Calculated properties

Cs2CePm2Se6 in C2/m by r2SCAN+rVV10 -> cell volume per atom 36 Å^3/atom